Calculated properties

At the HSE06 with independent particles, at 248 nm level, Ni2SrF6 [P-31m] shows a birefringence at 248 nm, if that lies below the direct gap, on HSE06's bands of 0.011 and a refractive index at 248 nm, if that lies below the direct gap, on HSE06's bands of 1.51.
At the HSE06 with independent particles, at 248 nm level, AlSiO3 [P-31m] shows a birefringence at 248 nm, if that lies below the direct gap, on HSE06's bands of 0.004 and a refractive index at 248 nm, if that lies below the direct gap, on HSE06's bands of 1.79.